Calculated properties

K2HgSiSe4 [I-42m], on the lattice of K2HgGeSe4 by HSE12 -> average electron effective mass 0.31 m_e
SiBr4 [C2/c], at 8 GPa by r2SCAN+D3(BJ) -> average electron effective mass 1.16 m_e
normal spinel MgAl2O4, -1.5% (110) biaxial strain by SCAN -> average electron effective mass 0.40 m_e
PbTa2O6 [P-31m] by rMS-RPBEl -> average electron effective mass 0.87 m_e
trigonal AgAlS2 [P3m1], [1-100], [0001] shear strain component = +4.5% by TASK (remark: doubtful) -> average electron effective mass 0.27 m_e
monoclinic La2Si2O7 [C2/m] by r2SCAN meta-GGA -> average electron effective mass 0.67 m_e
BaTiS4 [C2/c] by r2SCAN meta-GGA (remark: doubtful) -> average electron effective mass 2.58 m_e
InGa3Al4N8 [P3m1], +2.25% uniaxial strain along [0001] by r2SCAN meta-GGA -> average electron effective mass 0.32 m_e
monoclinic MgZnMo2O8 [P2] by DFT (PBEsol) -> average electron effective mass 1.41 m_e
orthorhombic CO2 [Pbcn], pressure: 1.5 GPa by TASK (remark: doubtful) -> average electron effective mass 3.10 m_e
triclinic C10H10Br2N2 [P-1] by EV93 -> average electron effective mass 2.41 m_e
Cu2ZnHfS4 [I-4] by r2SCAN-L -> average electron effective mass 0.61 m_e